Computed values

r2SCAN run on orthorhombic Si2CN4 (Aea2), Be substitutional on C (Be_C) (remark: this charge state isn't settled) finished: nearest-neighbour Be–N distance, charge state +4 = 1.75 Å, Δr(Be) from the lattice site, q = +4 = 3.53 Å, nearest-neighbour Be–N distance, charge state +3 = 1.69 Å, Δr(Be) from the lattice site, q = +3 = 3.05 Å, nearest-neighbour Be–N distance, charge state 0 = 1.46 Å, Δr(Be) from the lattice site, q = 0 = 0.41 Å